Q: What does HSE06 give for C10H7Br2NO2 (P-1)?
A: The computed smallest direct gap is 4.08 eV and the bandgap calculated with spin–orbit coupling (SOC) is 4.08 eV.

Q: What does r²SCAN give for Sr3TiGe2O9 (P-3m1)?
A: The computed smallest direct gap is 3.29 eV.

Q: What does HSE06 give for Ti8O13 (R-3)?
A: The computed smallest direct gap is 1.84 eV.

Q: What does HSE06 give for BaVOF5 (Pbcm)?
A: The computed smallest direct gap is 5.01 eV and the bandgap calculated with spin–orbit coupling (SOC) is 5.00 eV.